DFT results

crystal; symmetry; system; method; remark; result
Cl substituting for Al at the Σ9 (221)[1-10] symmetric tilt grain boundary in CsCl-type RuAl; -; one solute atom per 0.80 nm²; r²SCAN; not checked against measurements; E_seg at the most stable segregation site, relative to a substitutional site in bulk RuAl (negative if bound) -1.19 eV
diamond cubic Si; Fd-3m; Be on Si's site, charge -2, no free-carrier scattering; HSE06 (partly with r²SCAN force constants) + T-matrix and Boltzmann transport; the same calculation in r2SCAN missed its lab check on dopants that give free carriers; "κL at 300 K with 1 × 10¹⁷ defects/cm³ 174 W m-1 K-1; lattice component of the thermal conductivity at 300 K with 1 × 10¹⁸ defects per cm³ 173 W m-1 K-1; κL at 300 K with 1 × 10¹⁹ defects/cm³ 169 W m-1 K-1; lattice heat conductivity for 1 × 10²⁰ defects per cubic centimetre at 300 K 141 W m-1 K-1; 300 K lattice thermal conductivity at a defect density of 1E21 cm-3 73.1 W m-1 K-1"
single gas-phase pair of neutral S atoms; -; most stable electronic state found, E = 0 for the dissociated atoms; scalar-relativistic PBE0; not checked against measurements; "interaction energy at a separation of 0.45 Å 871.9 eV; interaction energy at a separation of 0.5 Å 646.1 eV; interaction energy at a separation of 0.6 Å 380.4 eV; interaction energy at a separation of 0.7 Å 241.7 eV; interaction energy at a separation of 0.8 Å 161.6 eV; interaction energy at a separation of 0.9 Å 107.9 eV"
bare W(110) surface; -; "Cl atom (in Cl2Ti; bonded to Ti, and to W of the surface; one of 2 alike) of reacted TiCl4 (split into Cl2Ti (on W) and 2 × Cl (on W)), adsorption density 0.88 nm⁻²"; RPBE ΔSCF on r²SCAN+rVV10 geometries; "its lab check passed, but had no case like this; other products may be lower"; Cl 2p3/2 core-level binding energy (CLBE, Fermi-level reference, aligned to one measured peak) 199.01 eV